Compound; Case; Theory; Remark; Isotropic ¹¹⁵In HFCC [MHz]; ¹¹⁵In hyperfine interaction along the principal axis of weakest coupling [MHz]; ¹¹⁵In HFCC (intermediate-magnitude principal component) [MHz]; Largest-magnitude principal value of the ¹¹⁵In hyperfine tensor [MHz]
amorphous InGaZnO4 (cooled at 270 K/ps); "In atom (neighbours O at 2.02, 2.09, 2.11, 2.17 and 2.22 Å; nearest metal Zn at 3.04 Å; 4.54 Å from the defect) at interstitial H (charge 0; as H on metal; nearest metals Zn at 1.7 Å, Zn at 1.9 Å, In at 2.7 Å, Ga at 2.9 Å and Ga at 3.1 Å)"; r2SCAN; "a learned potential made the glass; the structure isn't a minimum in HSE06; this method's Ga and In couplings were 30 to 70% too small in two measured radicals; the isotropic part lacks core polarization; this form is never the stable one in HSE06"; -32.7; -30.7; -33.2; -34.2